Bi2 Hg1 Li2 Mg1 [P-4m2, tetragonal] was studied in SOGGA, where its V/N equals 25.8 Å^3/atom. Within DFT-HSE06, F6 Fr3 Sc1 [I4/m, tetragonal] is found to have a calculated electronic band gap of 7.67 eV. Within DFT-HSE06, O6 Pb1 Rh1 Ru1 [P312, trigonal] (at p = 8 GPa) is found to have a total magnetic moment per atom of 0.33 μ_B/atom. Within r²SCAN+SOC, RhPd [P4/mmm] (on the lattice of RhNi) is found to have a DOS within ~0.2 eV of E_F of 1.156 states/eV per atom. As1 Ga1 In2 N2 [P3m1, trigonal] was studied in DFT-HSE06, where its DOS within ~0.2 eV of E_F equals 0.064 states/eV per atom, its VRH shear modulus G equals 44.90 GPa, its VRH Young's modulus equals 118.4 GPa, its C11 equals 182.7 GPa, its C12 equals 81.15 GPa and its C13 equals 62.20 GPa. In3Al2N4As [R3m] (-1% biaxial strain in the (10-10) plane) was studied in MS-B86bl, where its DOS within ~0.2 eV of E_F equals 0.050 states/eV per atom. KLi2As [R3m] was studied in PET-OMat-S+D3(BJ) (machine-learned potential), where its VRH shear modulus G equals 12.09 GPa, its VRH Young's modulus equals 30.45 GPa, its C11 equals 71.75 GPa, its C12 equals 6.92 GPa, its C13 equals -0.72 GPa and its C33 equals 43.05 GPa. Ag1 Eu1 F1 S1 [P4/nmm, tetragonal] was studied in LDA+U, where its total magnetic moment per atom equals 1.75 μ_B/atom.